crystal  space group  case  functional  result
CaIr3Ga2  P6/mmm  193Ir Mössbauer spectrum  r²SCAN  isomer shift against Ir metal (Ir) -0.14 mm/s
monoclinic C₁₄H₁₆N₂O₆Zn  P2₁/c  -  r2SCAN+rVV10  energy of formation -0.43 eV/atom
SrCu2InS4  I-42m  -  r²SCAN  energy of formation -0.94 eV/atom
orthorhombic Mg₃Zn₄Ga₄  Immm  -  r²SCAN  elastic constant (C44) 40.0 GPa; elastic constant (C55) 12.8 GPa; elastic constant (C66) 12.0 GPa
orthorhombic Ba₂Sc₂O₅  Pbam  -  r²SCAN  mean Bader basin volume (Ba) 23.2 Å³; mean Bader basin volume (Sc) 9.4 Å³; mean Bader basin volume (O) 15.1 Å³
cubic Nb₃Zn  Pm-3m  -  r²SCAN  states at the Fermi level 1.34 per eV per atom
tetragonal LiMnSb  P4/nmm  -  r²SCAN  electron density of states mass 1.2 m_e; effective density of conduction states at 300 K 3.2e+19 per cm³; distance to the next conduction band of its spin 0.00 eV; hole mass 0.77 m_e; hole density of states mass 1.7 m_e; effective density of valence states at 300 K 5.8e+19 per cm³
tetragonal MgMnGaO₄  P4₁22  -  r2SCAN+U  quadrupole coupling size (Mn) 35.6 MHz; highest NQR line (Mn) 10.5 MHz; field gradient Vzz (Ga) -0.20 ×10²¹ V/m²; field gradient's asymmetry (Ga) 0.41; quadrupole coupling size (Ga) 0.836 MHz; highest NQR line (Ga) 0.429 MHz
Sr2Au4In5  Immm  -  r²SCAN  volume 24.3 Å³/atom
triclinic C₁₅H₁₅NO₅  P-1  -  r2SCAN+rVV10  nearest neighbours (C–H) 1.08 Å; nearest neighbours (C–O) 1.21 Å; nearest neighbours (C–C) 1.35 Å; nearest neighbours (C–N) 1.39 Å
tetragonal Y₅Ag₄Al  P4/mmm  -  r²SCAN  nearest neighbours (Y–Ag) 3.12 Å; nearest neighbours (Y–Al) 3.14 Å
trigonal Cs₂Sn(NH₂)₆  P-3  -  r2SCAN+rVV10  gap slope with pressure 210 meV/GPa; calculated gap slope with log volume -3.69 eV; calculated least direct gap slope with log volume -3.69 eV; hydrostatic bulk modulus 17.6 GPa